DFT results

We ran DFT-HSE06 on HgGaS2 [P-6m2, hexagonal] and found that its calculated lowest direct bandgap is 0.482 eV.

We ran DFT-PBEsol on a sheet of ZrSSe and found that its hole effective mass (harmonic mean over directions) is 0.192 m_e.

We ran DFT-PBEsol on AlIn2GaAs4 [P-42m] (-0.8% uniaxial strain along [001]) (remark: doubtful: the gap is so narrow that the bands may be inverted) and found that its average electron effective mass is 0.02 m_e.

We ran PBE+D3(BJ) on Al2SeS [P-6m2] and found that its min. optical phonon freq. at Γ (imag. as negative) is 24.61 cm-1 and its one-third of the trace of the high-frequency dielectric tensor is 6.416.